Calculated properties

When an unsupported 6-cation-layer (100) slab cleaved from ferroelectric o-HfO2 (Pca21) (polar axis c, 1×2 cell, bare, doped with 1 Nb for Hf and 1 N for O per 51 Å² cell, dopants in the middle layers) is calculated with PBEsol on r2SCAN+rVV10 geometries (remark: not checked against measurements; the doped film is only metastable), the solution energy (taking up monoclinic NbON and giving off monoclinic HfO2) is 0.562 eV per Nb and the magnitude of the change on doping in the vacuum-level step is 0.11 eV.